Computed values

According to DD-r2SCAN, a Ca–S defect pair (Ca_Al–S_N) in aluminum nitride (most stable geometry for each charge state) (remark: the pair may not be bound; not checked against measurements) has a V_rel (q = +2, EF = VBM) of 24.3 Å³, a relaxation volume ΔV_rel of the +2 charge state, Fermi energy at the conduction band edge of 38.3 Å³, a linear strain dependence of the formation energy under in-plane biaxial tension on (001), defect charge +2, Fermi level pinned at the valence band edge of -361 meV/%, a strain derivative of the defect formation energy for uniaxial stress along [100] (tensile strain positive), charge state +2, EF at the VBM, minimum over defect orientations of -129 meV/% and a formation energy change per unit tensile strain under [100] uniaxial stress, highest value over orientations, q = +2, EF at the valence band maximum of -128 meV/%. According to DFT-r2SCAN, an Al–Cr defect pair (Al_Si–Cr_i) in silicon (most stable geometry for each charge state) has a relaxation volume ΔV_rel of the 0 charge state of 11.4 Å³, a rate of change of formation energy with (001) in-plane biaxial tensile strain at charge 0 of -88 meV/%, a strain sensitivity of the defect formation energy under [110] uniaxial tensile stress, signed minimum over orientations (q = 0) of -48 meV/% and a strain derivative of the defect formation energy for uniaxial stress along [110] (tensile strain positive), charge state 0, maximum over defect orientations of -34 meV/%. At the DD-r2SCAN level, a Ba–vacancy defect pair (Ba_Hf–V_O) in monoclinic hafnium oxide (P2_1/c) (most stable geometry for each charge state) (remark: not checked against measurements) shows a relaxation volume ΔV_rel of the 0 charge state of 7.9 Å³, a rate of change of formation energy with (001) in-plane biaxial tensile strain at charge 0 of -211 meV/% and a strain derivative of the defect formation energy under uniaxial tension along [100], charge state 0 of 1 meV/%.